First-principles data

Formula; System; Theory; Remark; Highest harmonic wavenumber of H [cm^-1]; Q_B(H) [e]
interstitial hydrogen in amorphous In₂O₃; charge -1, with H bonded to In at 1.84 Å, In at 2.00 Å, and 2.50 Å from the nearest O; r2SCAN; "a learned potential made the glass; this method's wavenumbers just missed their lab check"; 1533; -0.44